compound & symmetry & functional & result \\
\hline
Hf4ZnGaN2 & P-6m2 & r²SCAN & bulk modulus K 163 GPa \\
BaSn2I6 & R-3m & r2SCAN + SOC & spin splitting of the valence band 0.00 meV; α (VB spin splitting) 0.00 eV Å; magnitude of the conduction-band spin splitting 0.00 meV; spin-splitting coefficient α for conduction electrons 0.00 eV Å \\
Ba2CuMoO6 & C2 & r2SCAN+U & antiferromagnetic ordering temperature 5.7 K; mean-field ordering temperature 18 K; Weiss temperature -10 K; bandwidth of the spin-wave dispersion 9.4 meV; highest magnon speed 5.1 km s⁻¹; lowest magnon propagation speed 1.2 km s⁻¹ \\
YCo2P2 & P-3m1 & r²SCAN & E_f -0.9 eV per atom \\
ScHf2Zn9 & R-3m & r²SCAN & μ_Sc 0.17 μ_B; μ_Hf 0.41 μ_B \\
Tl2CdMoF6 & Fm-3m & r2SCAN+U & reflectance (λ = 450 nm) 2 %; reflectance (λ = 550 nm) 8 %; reflectance (λ = 633 nm) 23 %; reflectance (λ = 650 nm) 25 % \\
Cs3NdPm2S6 & C2/m & r2SCAN+rVV10 shifted to the HSE06 gap & refractive index at 589 nm normal to the ab plane 2.23; nb(589 nm) 2.32; refractive index for 589 nm light polarised parallel to the a-axis 2.32 \\
Sc2As & P4/nmm & r²SCAN & net spin moment 0.1 Bohr magnetons per atom \\